Calculated properties

| crystal | space group | system | theory | remark | result |
|---|---|---|---|---|---|
| CrMnB8 | C2/m | - | DFT-PBEsol | - | electronic DOS in a window of about ±0.2 eV centered on the Fermi energy 0.189 states/eV per atom; spin polarization around the Fermi energy 32.00 %; maximum spin magnetic moment on a single atom 0.503 μB |
| IrAg | Cmmm | on the lattice of CoAg | DFT-PBEsol | - | electronic DOS in a window of about ±0.2 eV centered on the Fermi energy 0.987 states/eV per atom; mean carrier speed at the Fermi energy 4.173 10⁵ m/s |
| rubidium graphite | P6/mmm, no. 191 | - | r2SCAN+D3(BJ) | - | electronic DOS in a window of about ±0.2 eV centered on the Fermi energy 0.231 states/eV per atom |
| Ba2HfTe4 | I4/mmm, no. 139 | ε_biax = +2.4% in the (001) plane, all other strains zero | DFT-PBEsol | doubtful | electronic DOS in a window of about ±0.2 eV centered on the Fermi energy 0.105 states/eV per atom |